crystal  symmetry  functional  g(EF) [per eV per atom]
Ti3PtC  Imma, no. 74  DFT-r2SCAN  0.33
HfZrInC  R3m, no. 160  DFT-r2SCAN  0.23
LaAl3Ge3  R-3, no. 148  DFT-r2SCAN  0.042
NiPt5  P-62m, no. 189  DFT-r2SCAN  1.12